| Formula | Symmetry | System | Method | Remark | Result |
|---|---|---|---|---|---|
| a-Al2O3/a-In3GaZn2O8 stack | - | Al atom (bonded to 4 O at 1.73 to 1.77 Å; 0.5 Å into the amorphous In3GaZn2O8 from the interface) in a stack | r2SCAN ΔSCF on HSE06 geometries | atoms' shifts narrowly missed their lab check; one small model of the interface; the frozen core made Al's shifts 12% off in test molecules; includes this model's interface dipole | Al 2p BE shift (reference: mean peak position inside the amorphous Al2O3 film) -0.95 eV |
| gas-phase ion-pair dissociation e⁻ + CHF=CF → CHFC⁺ + F⁻ + e⁻ | - | parent molecule: 1,2-difluorovinyl radical | B2GP-PLYP-D3(BJ)//ωB97X-D3(BJ) | not checked against measurements | thermodynamic threshold energy at 0 K 12.01 eV |
| gas-phase ligand exchange between PtCl2(CO)2 and SiH2Cl2 to form PtHCl(CO)2 and SiHCl3 | - | - | transition-state theory with Eckart tunneling on PBE0-D3(BJ)//ωB97X-D3(BJ) | not checked against measurements | log10 k_HPL at 100 °C (k in cm³/molecule/s) -28.7; log10 k_HPL at 200 °C (k in cm³/molecule/s) -25.9; log10 k_HPL at 300 °C (k in cm³/molecule/s) -24.0; log10 k_HPL at 400 °C (k in cm³/molecule/s) -22.7 |
| 4H-SiC | - | Mn_Si defect, 1×10²⁰ defects per cm³ on Si k sites of the 4H polytype, +1 charge state, 2 unpaired electrons each, excluding scattering by free carriers, orientationally averaged | HSE06 (partly with r2SCAN force constants) + T-matrix and Boltzmann transport | the same calculation in r2SCAN missed its lab check on dopants that give free carriers; the defect's scattering is probably a little low; leaves out scattering by the defect's spin or reorientation; from a small supercell, whose images affect the defect strongly | lattice thermal conductivity at room temperature with defect scattering from force-constant changes only 328 W m-1 K-1 |
| the aqueous equilibrium [WO2Cl(OH)3]²⁻ + Cl⁻ + H⁺ ⇌ [WO2Cl2(OH)2]²⁻ + H2O | - | - | r2SCAN-D4/SMD//B3LYP-D4 with no outer waters and a literature proton hydration energy | not checked against measurements, and ωB97M-V/SMD's mean absolute error on binding constants is 8.1 log units | base-10 logarithm of the equilibrium constant at 25 °C 10.9 |
| initially bare bixbyite In2O3(111), after adsorbing 6.8 HCl per nm² | - | 1.78 nm² cell | r2SCAN+rVV10 | a rebuilt layer, which a real surface needn't reach; from a provisional projection | pre-modification ⟨ICOHP(In–O)⟩ over unbroken backbonds of outward-displaced surface In coordinated by 4 added Cl -3.94 eV; avg. intact In-O back-bond ICOHP (after modification, lifted surface In bonded to 4 added Cl) -3.89 eV |
| Ti2GaN | P6_3/mmc | geometry optimized at the r²SCAN level | PBEsol + Boltzmann transport with a constant mean free path | the same calculation in r2SCAN missed its lab check | apparent carrier concentration from the magnitude of the mean Hall coefficient at 295 K 1.78 ×10²² cm⁻³; Hall mobility per nm of mean free path at 295 K 2.18 cm²/Vs |
| interstitial H in a-InGaZnO4 at a reduced density of 4.75 g/cm³ | - | simulation cell of 168 atoms, sample ID 8, Fermi level at the conduction band bottom, energies vs. ½H2 | DD-PBE0 | a learned potential made the glass; not checked against measurements | minimum formation energy among the sites for charge +1 -0.71 eV; ΔE_f(q = -1) at the lowest-energy site, with q = -1 limited to the hydride -0.35 eV |
| gas-phase reaction SiMe3(OEt) + HF → SiMe2F(OEt) + CH4 | - | - | r2SCAN-D4//PBE0-D3(BJ) | not checked against measurements; the barrier from the reactants' complex may be much higher | apparent enthalpy barrier of the single step at 298 K, relative to infinitely separated reactants 108.5 kJ mol⁻¹ |
| (111)-oriented silicon in which every top surface atom carries one H atom | - | etch step (*Si)GeCl3 → *SiCl + GeCl2(g) (GeCl2 leaving), A_cell = 1.15 nm² | HSE06-D3(BJ)//r2SCAN+rVV10 with a ωB97M-V cluster correction | r2SCAN+rVV10 missed its lab check on desorption | rxn energy (to sep. products) 0.70 eV; energy required to desorb the volatile reaction product 0.42 eV |
| amorphous In-Ga-O with In:Ga = 1:1 | - | O atom (neighbours Ga at 1.86 Å (which has 5 O), In at 2.08 Å (5 O), In at 2.13 Å (6 O), In at 2.48 Å (6 O); 2.78 Å from the defect) at an O vacancy holding two H (charge 0; as two H on metals; the missing O was bonded to 1 In and 2 Ga; nearest metals Ga at 1.8 Å, In at 2.1 Å, Ga at 2.9 Å, Ga at 3.0 Å and Ga at 3.3 Å) | LAK on r2SCAN geometries | such values missed their lab check; a learned potential made the glass; includes a lasting rearrangement of the glass | ¹⁷O quadrupolar coupling constant C_Q 2.81 MHz; EFG tensor asymmetry 0.42 |
| polar-oriented Al0.25Ga0.75N with Si3N4 overlayers | - | N atom (bonded to 3 Si at 1.74 to 1.78 Å; 2.4 Å from the defect's centre; 5.7 Å into the amorphous Si3N4 from the interface at the metal face (0001) of Al0.25Ga0.75N) at interstitial H (charge -1; 4.9 Å into the amorphous Si3N4 from the interface at the metal face (0001) of Al0.25Ga0.75N) in a stack | r2SCAN ΔSCF on HSE06 geometries | atoms' shifts narrowly missed their lab check; one small model of the interface | N 1s core-level shift (CLS) referenced to the same atom in the defect-free cell -1.05 eV |
| a free-standing (100) film of 6 cation layers cut from polar orthorhombic (Pca21) Hf0.5Zr0.5O2 | - | polar axis c, Hf and Zr in alternate planes, with 3 H2O taken up on each face per 26 Å² cell | r2SCAN+rVV10 | not checked against measurements | mean Bader charge of H2O bound to no cations (at the polarization's negative face) -0.02 e |
| the gas-phase dissociative ionization e⁻ + CF3CF2CH3 → CH3CF2CF2 + F⁺ + 2 e⁻ | - | parent molecule: 1,1,1,2,2-pentafluoropropane | B2GP-PLYP-D3(BJ)//ωB97X-D3(BJ) | this method's mean absolute error is over its lab check's limit | thermodynamic threshold energy at 0 K 22.65 eV |
| bare ruthenium(0001) | - | reaction RuCpEt(CO)2 → Ru(C5H5)Et(CO)* + CO* (RuCpEt(CO)2 = dicarbonyl(cyclopentadienyl)(ethyl)ruthenium), in-plane cell area 1.01 nm² | optB88-vdW//r2SCAN+rVV10 | r2SCAN+rVV10 missed its lab check on barriers | barrier height measured from the adsorbed state -0.01 eV; transition-state level, with the zero of energy at the separated reactants -2.56 eV |
| LaMg2Ni | Cmcm | r2SCAN-optimized geometry with lattice parameters a < c < b | HSE | - | areal ballistic conductance for transport normal to the (111) plane 0.441 ×10¹⁵ S/m² |
| non-crystalline In–Ga–Zn oxide with [In]:[Ga]:[Zn] = 4:2:3 | - | O atom (neighbours Ga at 1.84 Å (which has 4 O), Ga at 1.86 Å (4 O), Ga at 1.94 Å (5 O)), non-defective cell, melt-quench realization 4 | r²SCAN | not checked against measurements; a learned potential made the glass | initial-state O 1s binding energy relative to the average for oxygen in the defect-free film 0.34 eV |
| WO2Cl2* + BH2* → WO2Cl* + BH2Cl* on W(110) | - | - | rev-vdW-DF2 | this method missed its lab check; a pose with a barely broken bond is lower; an earlier saddle may be higher | E_act vs. separately adsorbed reactants 0.55 eV |
| unsupported 5-cation-layer HfO2 (-111) slab cleaved from the monoclinic P21/c phase | - | under +1.5% biaxial strain, clean surfaces | LDA on r2SCAN+rVV10 geometries | not checked against measurements | γ_surf (mean of both faces, relative to the equally strained crystal) 1.45 J m-2; E − E_bulk(monoclinic P21/c, unstrained) 446.2 meV per cation; energy of the corresponding bulk at the same strain with respect to unstrained monoclinic (P21/c) bulk 40.5 meV per cation; magnitude of the vacuum-level offset between the two faces 0.00 eV |
| the gas-phase ion-pair formation e⁻ + Ti(NH2) → Ti⁺ + NH2⁻ + e⁻ | - | - | r2SCAN-D4//ωB97X-D3(BJ) | not checked against measurements | thermodynamic threshold energy at 0 K 9.57 eV |
| TaSi2 | P6222 | Au on Si's site | r²SCAN | - | Bader charge on Au -1.10 e; magnetic moment on the Au atom 0.0 μ_B; Ω_rel 7.6 Å³; shortest gold-silicon distance 2.57 Å; shortest gold-tantalum distance 2.71 Å |
| amorphous Ta2O5 with 4.7 OH per nm² | - | reaction Mo(NMe2)4 → Mo(NMe2)3* + NMe2* (with one of the surface's OH2 pulled off it and onto the Mo in the product's settled form; Mo(NMe2)4 = tetrakis(dimethylamido)molybdenum), 1.27 nm² cell | r2SCAN+rVV10 | this method missed its lab check on barriers; from a constrained structure, not a true saddle; one patch of a glass that a learned potential made; the slab has a lower form | barrier height measured from the adsorbed state 0.22 eV; transition-state level, with the zero of energy at the separated reactants -1.61 eV |
| aqueous cleavage of the Si-O bond of Si(OH)2-O in the ring Si(OH)2O(SiH2O)4 (a cluster model of SiO2) by H3PO4 | - | associative attack at 1 molar etchant, with 3 more water molecules included explicitly | ωB97M-V/SMD//B3LYP-D4 | this method missed its lab check | E_elec(RC) rel. to isolated reactants -60.4 kJ mol⁻¹; relative electronic energy of TS1 (Si–O bond forming, separated reactants = 0) -24.9 kJ mol⁻¹; electronic energy ΔE of the first intermediate (an adduct) with the separated reactants as zero -30.7 kJ mol⁻¹; electronic energy of the hydrogen-transfer transition state (TS2) referenced to the infinitely separated reactants -8.1 kJ mol⁻¹; electronic energy of the second intermediate (adduct) relative to the isolated reactants -18.7 kJ mol⁻¹; electronic energy of TS3 (Si-O bond cleavage) relative to the separated reactants -17.0 kJ mol⁻¹ |
| surface reaction CO2(a) → CO(a) + O(a) on Ir(111) at a pre-existing CO coverage of 5.8 nm⁻² | - | slab cell with a surface area of 1.03 nm² | RPBE//rev-vdW-DF2 | not checked against measurements | reaction energy at infinite separation of the adsorbed species 0.17 eV |
| α-quartz SiO2 | P3_221 | Cu_Si defect, charge +1, spin 2, about C2 symmetry, nucleus: Cu with 4 O at 1.74 to 1.99 Å, part of the defect and with the most spin | DD-PBE0 on HSE06 geometries | transition-metal guests' couplings missed their lab check; a lower, rearranged state exists; much of the isotropic part may be the PAW potential's error; the orbital term is left out, and may be large | copper-63 isotropic hyperfine parameter -75.1 MHz |
| germanium segregated at the Cu(111)∥Ru(0001) coincidence interface | - | one impurity atom per 0.72 nm², near-coincidence match of 13:12 surface cells, in-plane rotation 16.1°, misfit accommodated by straining the ruthenium -2.7% and -2.7% | GGA-PBEsol | not checked against measurements; an idealized interface, with no sites tried inside the Ru | E_seg at the most favorable segregation site, relative to a substitutional site in bulk Cu (negative if bound) -0.41 eV |
| exposed (100) plane of delta-phase ZnCl2 | - | reaction Zn* + pyridine(g) → Zn(py)* (py = pyridine) at a top Zn atom (originally bonded to 4 Cl), 1.82 nm² slab cell | r2SCAN+rVV10 | not checked against measurements | ligand uptake energy (negative = exothermic) -0.87 eV |
| GeS2 (amorphous) | - | reaction Ge-S + HF → Ge-F + H-S of one molecule with one Ge-S bond, local geometry of one site selected for a low transition state: Ge–S 2.35 Å, Ge–S–Ge 83°, 2 S nearest neighbours at the attacked Ge, 2 Ge at the leaving S | rev-vdW-DF2 on r2SCAN+rVV10 geometries | the same calculation in r2SCAN+rVV10 missed its lab check on reaction energies; a learned potential made the glass; the attacked bond doesn't fully break | overall reaction energy from the free gas molecule and guest-free glass to the product (negative if downhill) -0.38 eV |
| gaseous Pt(CO)2(PF3)⁻ | - | doublet, anion of: dicarbonyl(trifluorophosphine)platinum | ωB97X-D3(BJ) | - | zero-point energy 0.689 eV |
| oxygen vacancy near the a-Al2O3/a-SiO2 interface | - | 4.1 Å deep in the a-Al2O3 layer measured from interface 2, bonded to 3 Al | HSE | one site in one model; includes a wider rearrangement of the stack; not converged with the cell's size; an unsure charge correction; a lower structure may be missing; this method missed its lab check; includes rebonding | ΔQ (+2/0) 23.1 amu^½ Å |
| isolated neutral Mg–Ni diatomic system | - | lowest electronic state obtained, classical binary collision, repulsive part of the potential only, energy in the centre-of-mass frame | scalar-relativistic r2SCAN | not checked against measurements | MTCS at 100 eV 2.76 Å²; MTCS at 300 eV 1.64 Å²; MTCS at 1000 eV 0.780 Å²; MTCS at 3000 eV 0.358 Å² |
| TaN | P-6m2 | WC-type structure, under a constant hydrostatic pressure of 4 GPa, in tension along [0001], other stresses relaxed, stress and strain counted from the hydrostatic state | r²SCAN | past the first instability in r2SCAN | d_min(Ta–N) at peak stress (neighbor pairs of the unstrained lattice) 2.52 Å; longest Ta-N distance at maximum stress among pairs that are neighbours in the undeformed lattice 2.52 Å |